{"formula": "InGaZnO4", "sg": "P2/m", "case": "F-N pair (F_O–N_O), ordered-cation model, ground-state structure for each q", "xc": "HSE06", "remark": "the pair may not be bound; the supercell may bias an open shell's anisotropy; not checked against measurements", "slope of the formation energy with tensile biaxial strain in the (001) plane (charge +3, Fermi level at the valence band top) [meV/%]": 107, "slope of the formation energy with tensile strain under uniaxial stress along [100] (charge +3, Fermi level at the valence band top) [meV/%]": 5}
{"formula": "monoclinic Ga2O3", "case": "vacancy-H pair (Va_Ga–H_i), ground-state configuration in each charge state", "xc": "r2SCAN", "remark": "the supercell may bias an open shell's anisotropy; not checked against measurements", "slope of the formation energy with tensile biaxial strain in the (001) plane (charge -1, Fermi level at the valence band top) [meV/%]": 145, "slope of the formation energy with tensile strain under uniaxial stress along [100] (charge -1, Fermi level at the valence band top) [meV/%]": -2}
{"formula": "alpha-Al2O3", "case": "N-vacancy pair (N_O–Va_Al), ground-state configuration in each charge state", "xc": "HSE06", "remark": "the supercell may bias an open shell's anisotropy; not checked against measurements", "slope of the formation energy with tensile biaxial strain in the (001) plane (charge -3, Fermi level at the valence band top) [meV/%]": -417, "slope of the formation energy with tensile strain under uniaxial stress along [100] (charge -3, Fermi level at the valence band top, minimum over orientations) [meV/%]": -152, "slope of the formation energy with tensile strain under uniaxial stress along [100] (charge -3, Fermi level at the valence band top, maximum over orientations) [meV/%]": -136}
{"formula": "cubic Y2O3", "sg": "Ia-3", "case": "interstitial O next to interstitial O, in its lowest form at each charge", "xc": "DD-r2SCAN", "remark": "the supercell may bias an open shell's anisotropy; not checked against measurements", "slope of the formation energy with tensile biaxial strain in the (001) plane (charge +1, Fermi level at the valence band top, minimum over orientations) [meV/%]": -208, "slope of the formation energy with tensile biaxial strain in the (001) plane (charge +1, Fermi level at the valence band top, maximum over orientations) [meV/%]": -131, "slope of the formation energy with tensile strain under uniaxial stress along [110] (charge +1, Fermi level at the valence band top, minimum over orientations) [meV/%]": -149, "slope of the formation energy with tensile strain under uniaxial stress along [110] (charge +1, Fermi level at the valence band top, maximum over orientations) [meV/%]": -9}
{"formula": "MgO", "sg": "Fm-3m", "case": "Na-vacancy pair (Na_Mg–Va_Mg), ground-state configuration in each charge state", "xc": "r2SCAN", "remark": "the supercell may bias an open shell's anisotropy; not checked against measurements", "slope of the formation energy with tensile biaxial strain in the (001) plane (charge 0, minimum over orientations) [meV/%]": -83, "slope of the formation energy with tensile biaxial strain in the (001) plane (charge 0, maximum over orientations) [meV/%]": -81, "slope of the formation energy with tensile strain under uniaxial stress along [110] (charge 0, minimum over orientations) [meV/%]": -41, "slope of the formation energy with tensile strain under uniaxial stress along [110] (charge 0, maximum over orientations) [meV/%]": -38}
{"formula": "ferroelectric orthorhombic HfO2", "case": "Ti-for-Hf substitution (Ti_Hf), ground-state configuration in each charge state", "xc": "HSE06", "remark": "the supercell may bias an open shell's anisotropy; not checked against measurements", "slope of the formation energy with tensile biaxial strain in the (001) plane (charge -2, Fermi level at the valence band top) [meV/%]": -53, "slope of the formation energy with tensile strain under uniaxial stress along [100] (charge -2, Fermi level at the valence band top) [meV/%]": 30}
{"formula": "beta-Si3N4", "case": "C-for-Si substitution (C_Si), ground-state configuration in each charge state", "xc": "DD-r2SCAN", "remark": "the supercell may bias an open shell's anisotropy; not checked against measurements", "slope of the formation energy with tensile biaxial strain in the (001) plane (charge +1, Fermi level at the valence band top) [meV/%]": -66, "slope of the formation energy with tensile strain under uniaxial stress along [100] (charge +1, Fermi level at the valence band top, minimum over orientations) [meV/%]": -76, "slope of the formation energy with tensile strain under uniaxial stress along [100] (charge +1, Fermi level at the valence band top, maximum over orientations) [meV/%]": 76}
{"formula": "ordered Hf0.5Zr0.5O2", "sg": "Pc", "case": "F-for-O substitution (F_O), atomically ordered alloy, global-minimum geometry for each charge state q", "xc": "HSE06", "remark": "the supercell may bias an open shell's anisotropy; not checked against measurements", "slope of the formation energy with tensile biaxial strain in the (001) plane (charge 0) [meV/%]": -25, "slope of the formation energy with tensile strain under uniaxial stress along [100] (charge 0) [meV/%]": 5}
{"formula": "Si2N2O", "sg": "Cmc2_1", "case": "vacancy-H pair (Va_Si–H_i), ground-state configuration in each charge state", "xc": "r2SCAN", "remark": "the supercell may bias an open shell's anisotropy; not checked against measurements", "slope of the formation energy with tensile biaxial strain in the (001) plane (charge -2, Fermi level at the valence band top) [meV/%]": -98, "slope of the formation energy with tensile strain under uniaxial stress along [100] (charge -2, Fermi level at the valence band top) [meV/%]": -76}
{"formula": "monoclinic ZrO2", "sg": "P2_1/c", "case": "Ti-for-Zr substitution (Ti_Zr), ground-state configuration in each charge state", "xc": "HSE06", "remark": "the supercell may bias an open shell's anisotropy; not checked against measurements", "slope of the formation energy with tensile biaxial strain in the (001) plane (charge -2, Fermi level at the valence band top) [meV/%]": -113, "slope of the formation energy with tensile strain under uniaxial stress along [100] (charge -2, Fermi level at the valence band top) [meV/%]": -88}
{"formula": "bixbyite In2O3", "sg": "Ia-3", "case": "Re on In's site, in its lowest form at each charge", "xc": "HSE06", "remark": "the supercell may bias an open shell's anisotropy; not checked against measurements", "slope of the formation energy with tensile biaxial strain in the (001) plane (charge +1, Fermi level at the valence band top) [meV/%]": 45, "slope of the formation energy with tensile strain under uniaxial stress along [110] (charge +1, Fermi level at the valence band top, minimum over orientations) [meV/%]": 14, "slope of the formation energy with tensile strain under uniaxial stress along [110] (charge +1, Fermi level at the valence band top, maximum over orientations) [meV/%]": 16}
{"formula": "A-La2O3", "case": "Co-for-La substitution (Co_La), ground-state configuration in each charge state", "xc": "r2SCAN", "remark": "the supercell may bias an open shell's anisotropy; not checked against measurements", "slope of the formation energy with tensile biaxial strain in the (001) plane (charge -1, Fermi level at the valence band top) [meV/%]": 91, "slope of the formation energy with tensile strain under uniaxial stress along [100] (charge -1, Fermi level at the valence band top, minimum over orientations) [meV/%]": 15, "slope of the formation energy with tensile strain under uniaxial stress along [100] (charge -1, Fermi level at the valence band top, maximum over orientations) [meV/%]": 19}
{"formula": "ZrSiO4", "sg": "I41/amd", "case": "vacancy of Si, in its lowest form at each charge", "xc": "r2SCAN", "remark": "a doubtful state; the supercell may bias an open shell's anisotropy; not checked against measurements", "slope of the formation energy with tensile biaxial strain in the (001) plane (charge -1, Fermi level at the valence band top) [meV/%]": -105, "slope of the formation energy with tensile strain under uniaxial stress along [100] (charge -1, Fermi level at the valence band top, minimum over orientations) [meV/%]": -55, "slope of the formation energy with tensile strain under uniaxial stress along [100] (charge -1, Fermi level at the valence band top, maximum over orientations) [meV/%]": -45}
{"formula": "rutile GeO2", "case": "Y-for-Ge substitution (Y_Ge), ground-state configuration in each charge state", "xc": "HSEsol", "remark": "the supercell may bias an open shell's anisotropy; not checked against measurements", "slope of the formation energy with tensile biaxial strain in the (001) plane (charge 0) [meV/%]": -266, "slope of the formation energy with tensile strain under uniaxial stress along [100] (charge 0) [meV/%]": -69}
{"formula": "anatase TiO2", "sg": "I4_1/amd", "case": "Mn-for-Ti substitution (Mn_Ti), ground-state configuration in each charge state", "xc": "DD-r2SCAN", "remark": "the supercell may bias an open shell's anisotropy; not checked against measurements", "slope of the formation energy with tensile biaxial strain in the (001) plane (charge 0) [meV/%]": 15, "slope of the formation energy with tensile strain under uniaxial stress along [100] (charge 0) [meV/%]": 6}
{"formula": "fluorite CaF2", "case": "Na-for-Ca substitution (Na_Ca), ground-state configuration in each charge state", "xc": "HSE06", "remark": "the supercell may bias an open shell's anisotropy; not checked against measurements", "slope of the formation energy with tensile biaxial strain in the (001) plane (charge 0, minimum over orientations) [meV/%]": -73, "slope of the formation energy with tensile biaxial strain in the (001) plane (charge 0, maximum over orientations) [meV/%]": -10, "slope of the formation energy with tensile strain under uniaxial stress along [110] (charge 0, minimum over orientations) [meV/%]": -21, "slope of the formation energy with tensile strain under uniaxial stress along [110] (charge 0, maximum over orientations) [meV/%]": -3}
{"formula": "alpha-quartz SiO2", "sg": "P3221", "case": "As on Si's site next to interstitial O, in its lowest form at each charge", "xc": "DD-r2SCAN", "remark": "the supercell may bias an open shell's anisotropy; not checked against measurements", "slope of the formation energy with tensile biaxial strain in the (001) plane (charge 0) [meV/%]": -51, "slope of the formation energy with tensile strain under uniaxial stress along [100] (charge 0, minimum over orientations) [meV/%]": -25, "slope of the formation energy with tensile strain under uniaxial stress along [100] (charge 0, maximum over orientations) [meV/%]": -18}